Computed values

When monoclinic niobium chromium carbide (Nb$_2$Cr$_2$C$_3$) [C2/m, No. 12] is calculated with DFT (PBEsol), the incompressibility is 256 GPa.
We ran DFT (PBEsol) on hexagonal scandium zirconium nitride (ScZr$_2$N) [P6$_3$/mmc, No. 194] and found that its incompressibility is 113 GPa.